compound, symmetry, case, theory, electron band mass [m_e]
B2AsSb, R3m, at 8 GPa, PBEsol, 0.30